Calculated properties

## HoH3O3 (P63/m), (0001) surface, 3.5 Å film
HSE03 results
largest spin moment on one atom: 3.933 μB

## ZrCoCu₄ (F4̄3m), neutral Zr-on-Co antisite (Zr_Co), supercell of 24 atoms
PBEsol results
remark: doubtful
net spin moment of the cell: 0.662 μB

## Nb2WReSe8 (Pmm2), Ta substituting for Re, 1 in 4
rVV10 results
remark: doubtful
net spin moment of the cell: 0.000 μB

## Sc₂S (P6₃/mmc), (101̄0) face, film thickness 14.8 Å
PBEsol results
surface energy: 1.38 J/m2

## Fe₃Co (P4/nmm)
SevenNet-l3i5 (machine-learned potential) results
shear modulus (Hill average): 79.58 GPa
Young's modulus (Hill average): 221.1 GPa
elastic constant C11: 410.5 GPa
elastic constant C12: 309.2 GPa
elastic constant C13: 304.3 GPa
elastic constant C33: 354.9 GPa

## TiAl (R3̄m)
LDA results
density of states within about 0.2 eV of the Fermi level: 1.134 states/eV per atom
mean Fermi velocity: 3.085 10⁵ m/s

## Y₃Ni₂CuAl₃ (P6̄2m)
PBEsol results
bulk modulus: 97 GPa

## Fe₂Si (P3̄m1), substitutional Sb impurity at the Si site (Sb_Si), 16.7% Sb doping
HSE06 results
remark: doubtful: the cell isn't fully relaxed
density of states within about 0.4 eV of the Fermi level: 0.287 states/eV per atom
spin polarisation near the Fermi level: -32.51 %
net spin moment of the cell: 30.39 μB
largest spin moment on one atom: 3.135 μB

## Mg₄Ta₃TiN₈ (R3̄m), substitutional C impurity at the N site (C_N) (next to 3 Mg, 2 Ta and 1 Ti), 1 out of 16
r2SCAN results
lattice constant a: 6.105 Å
lattice constant c: 15.34 Å
mean distance from the doped site to its 6 nearest neighbours: 2.170 Å
change in volume per atom: 0.765 %

## HfVS₂Te₂ (P2/m)
rev-vdW-DF2 results
density of states within about 0.2 eV of the Fermi level: 0.614 states/eV per atom
spin polarisation near the Fermi level: 59.04 %
largest spin moment on one atom: 1.234 μB

## CaCu₂P₂ (P4/nmm)
r2SCAN-L results
density of states within about 0.4 eV of the Fermi level: 0.313 states/eV per atom

## Ba₂NiPtO₆ (P3m1)
PBEsol results
remark: doubtful
hole mass (harmonic mean over directions): 2.358 m_e

## Zr₄N₅, (100)-cut slab, ≈11 Å thick, N → P substitution at the outermost N sites
WC results
calculated band gap: 0.00 eV

## Pd₅Ni₇ (C2/m), (100) face, film thickness 17.5 Å
PBEsol results
surface energy: 1.97 J/m2

## CoNi₈ (I4/mmm), substitutional Li impurity at the Ni site (Li_Ni) (next to 1 Co and 11 Ni), 1 out of 24
r2SCAN results
lattice constant a: 7.377 Å
lattice constant c: 3.488 Å
mean distance from the doped site to its 12 nearest neighbours: 2.468 Å
change in volume per atom: 0.019 %

## In₃Se₂S₂ (C2/m), (010) face, film thickness 3.9 Å
r2SCAN+D3(BJ)-ATM results
density of states within about 0.2 eV of the Fermi level: 0.643 states/eV per atom

## Ti₃TaNb (C2/m), (110) face, film thickness 12.8 Å
PBEsol results
surface energy: 2.26 J/m2

## ZrPtSe₄ (C2/m), neutral interstitial Pt (Ptᵢ), 36-atom supercell, referenced to the pure elements
r2SCAN-L results
remark: doubtful: it includes the strain energy of another functional's geometry
formation energy: 0.86 eV

## Mo₆Ag (Fmmm)
r2SCAN+D3(BJ)-ATM results
density of states within about 0.2 eV of the Fermi level: 0.577 states/eV per atom

## SrPt₂GaGe (P4/nmm)
PET-OMat-S (machine-learned potential) results
lowest optical phonon at the zone centre (negative if imaginary): 42.63 cm⁻¹

## Ta₂NbMoTe₈ (Imm2), substitutional P impurity at the Te site (P_Te) (site 4 of 4), 6.25% P doping
rVV10 results
remark: doubtful: the cells may differ in a second way, such as a distortion that only some of them made, so their differences needn't come from the stated change
density of states within about 0.4 eV of the Fermi level: 0.644 states/eV per atom

## Ca₆ZnAl (I4/mmm)
PBEsol results
elastic constant C33: 33.19 GPa
elastic constant C44: 20.82 GPa
Poisson's ratio (Hill average): 0.236
longitudinal speed of sound in a polycrystal: 4.628 km/s
transverse speed of sound in a polycrystal: 2.721 km/s
elastic Debye temperature: 282.0 K

## TiAl₃ (C2/m)
MS-B86bl results
density of states within about 0.4 eV of the Fermi level: 0.509 states/eV per atom

## CoCu₈ (I4/mmm)
PBEsol results
magnetic moment: 0.12 μB/atom